Simulation summary

Task: estimate the r2SCAN+U result for MnRbPO₄ [P2₁, No. 4].
Answer: avg. Bader vol. (Rb) 26.6 Å3, avg. Bader vol. (Mn) 12.3 Å3, avg. Bader vol. (P) 2.8 Å3 and avg. Bader vol. (O) 17.3 Å3

Task: estimate the DFT (r2SCAN) result for Al₂GaInS₆ [C2/c, No. 15].
Answer: avg. Bader vol. (In) 16.5 Å3, avg. Bader vol. (Ga) 12.9 Å3, avg. Bader vol. (Al) 5.3 Å3 and avg. Bader vol. (S) 32.0 Å3

Q: What does DFT (r2SCAN) give for Ga₂FeSe₄ [P-42m, No. 111]?
A: The avg. Bader vol. (Fe) is 14.7 Å3, the avg. Bader vol. (Ga) is 14.7 Å3 and the avg. Bader vol. (Se) is 31.4 Å3.

Task: estimate the r2SCAN+rVV10 result for ZnTlRb₂Cl₅ [I4/mcm, No. 140].
Answer: avg. Bader vol. (Rb) 25.9 Å3, avg. Bader vol. (Tl) 33.3 Å3, avg. Bader vol. (Zn) 12.1 Å3 and avg. Bader vol. (Cl) 32.2 Å3

Q: What does DFT (r2SCAN) give for Al₂InRh₅Y₂ [P4/mbm, No. 127]?
A: The avg. Bader vol. (Y) is 14.4 Å3, the avg. Bader vol. (Rh) is 22.5 Å3, the avg. Bader vol. (In) is 17.2 Å3 and the avg. Bader vol. (Al) is 5.9 Å3.

Task: estimate the DFT (r2SCAN) result for NdPdZn [P-62m].
Answer: avg. Bader vol. (Nd) 20.2 Å3, avg. Bader vol. (Pd) 24.1 Å3 and avg. Bader vol. (Zn) 18.3 Å3

Task: estimate the DFT (r2SCAN) result for Ca₂K₂Ge₂O₇ [P-31m, No. 162].
Answer: avg. Bader vol. (K) 18.6 Å3, avg. Bader vol. (Ca) 11.6 Å3, avg. Bader vol. (Ge) 8.0 Å3 and avg. Bader vol. (O) 16.0 Å3

Task: estimate the DFT (r2SCAN) result for PdRuZr₄ [Cmmm, No. 65].
Answer: avg. Bader vol. (Zr) 17.2 Å3, avg. Bader vol. (Ru) 24.3 Å3 and avg. Bader vol. (Pd) 22.1 Å3

Q: What does DFT (r2SCAN) give for double perovskite TiCa₂SiO₆?
A: The avg. Bader vol. (Ca) is 11.2 Å3, the avg. Bader vol. (Ti) is 6.5 Å3, the avg. Bader vol. (Si) is 2.4 Å3 and the avg. Bader vol. (O) is 11.8 Å3.

Q: What does DFT (r2SCAN) give for Pr4N2Se3 [C2/c]?
A: The avg. Bader vol. (Pr) is 20.7 Å3, the avg. Bader vol. (N) is 17.6 Å3 and the avg. Bader vol. (Se) is 35.1 Å3.

Task: estimate the r2SCAN+rVV10 result for C2H8AgN2O4Re [P-1].
Answer: avg. Bader vol. (Ag) 22.2 Å3, avg. Bader vol. (Re) 11.6 Å3, avg. Bader vol. (C) 7.4 Å3, avg. Bader vol. (O) 17.2 Å3, avg. Bader vol. (N) 12.2 Å3 and avg. Bader vol. (H) 4.5 Å3

Task: estimate the DFT (r2SCAN) result for Sc4MgZn5 [P4/mmm].
Answer: avg. Bader vol. (Sc) 12.3 Å3, avg. Bader vol. (Mg) 6.6 Å3 and avg. Bader vol. (Zn) 25.4 Å3

Q: What does DFT (r2SCAN) give for Zn₂PtHf [Cmcm, No. 63]?
A: The avg. Bader vol. (Hf) is 13.5 Å3, the avg. Bader vol. (Pt) is 23.3 Å3 and the avg. Bader vol. (Zn) is 14.0 Å3.

Q: What does DFT (r2SCAN) give for In₄PtCa [Cmcm, No. 63]?
A: The avg. Bader vol. (Ca) is 15.1 Å3, the avg. Bader vol. (Pt) is 26.4 Å3 and the avg. Bader vol. (In) is 25.0 Å3.

Task: estimate the r2SCAN+rVV10 result for C₁₈H₁₀F₈N₂O₂ [C2/c, No. 15].
Answer: avg. Bader vol. (C) 8.2 Å3, avg. Bader vol. (H) 5.9 Å3, avg. Bader vol. (O) 17.0 Å3, avg. Bader vol. (N) 11.1 Å3 and avg. Bader vol. (F) 15.4 Å3

Task: estimate the DFT (r2SCAN) result for CeNH [F-43m].
Answer: avg. Bader vol. (Ce) 17.0 Å3, avg. Bader vol. (N) 15.6 Å3 and avg. Bader vol. (H) 7.3 Å3

Task: estimate the DFT (r2SCAN) result for stannite AZTS.
Answer: avg. Bader vol. (Ag) 22.2 Å3, avg. Bader vol. (Zn) 13.5 Å3, avg. Bader vol. (Sn) 18.6 Å3 and avg. Bader vol. (S) 26.7 Å3

Task: estimate the r2SCAN+U result for Ti₃CuLa₂O₁₀ [I-4m2, No. 119].
Answer: avg. Bader vol. (La) 17.2 Å3, avg. Bader vol. (Cu) 10.6 Å3, avg. Bader vol. (Ti) 6.8 Å3 and avg. Bader vol. (O) 12.7 Å3

Task: estimate the DFT (r2SCAN) result for La2GaSi [Amm2].
Answer: avg. Bader vol. (La) 26.3 Å3, avg. Bader vol. (Ga) 26.6 Å3 and avg. Bader vol. (Si) 29.2 Å3

Task: estimate the DFT (r2SCAN) result for Mg3Zn2Ga [Cmmm].
Answer: avg. Bader vol. (Mg) 6.5 Å3, avg. Bader vol. (Zn) 28.2 Å3 and avg. Bader vol. (Ga) 30.9 Å3

Task: estimate the DFT (r2SCAN) result for SmMn2Si2 [I4/mmm].
Answer: avg. Bader vol. (Sm) 18.2 Å3, avg. Bader vol. (Mn) 13.8 Å3 and avg. Bader vol. (Si) 20.4 Å3

Q: What does r2SCAN+rVV10 give for C₁₂H₁₆N₂O₅ [P-1, No. 2]?
A: The avg. Bader vol. (C) is 8.3 Å3, the avg. Bader vol. (H) is 5.2 Å3, the avg. Bader vol. (O) is 17.0 Å3 and the avg. Bader vol. (N) is 13.0 Å3.

Task: estimate the r2SCAN+U result for NpInHgI₆ [P312, No. 149].
Answer: avg. Bader vol. (Hg) 47.5 Å3, avg. Bader vol. (In) 18.0 Å3, avg. Bader vol. (Np) 23.7 Å3 and avg. Bader vol. (I) 51.0 Å3

Q: What does DFT (r2SCAN) give for AuPtSr₂ [Amm2, No. 38]?
A: The avg. Bader vol. (Sr) is 20.1 Å3, the avg. Bader vol. (Pt) is 36.2 Å3 and the avg. Bader vol. (Au) is 34.7 Å3.